{"compound": "α-cristobalite SiO2(101) with 4.9 single silanols per nm²", "system": "band of the rock of CH3 bonded to C (mixed with the O-C stretch of CH2 bonded to C and O; C-C stretch of CH3 bonded to C; the 2nd highest in wavenumber of 3 such; one mode per cell) at the reacting site after the step O-H* + Hf(OEt)4 → O-Hf(OEt)3* + EtOH, 1.6 nm² cell", "method": "rev-vdW-DF2", "remark": "such values missed their lab check in r2SCAN+rVV10; the product may have lower forms", "harmonic vibrational frequency [1/cm]": 1083}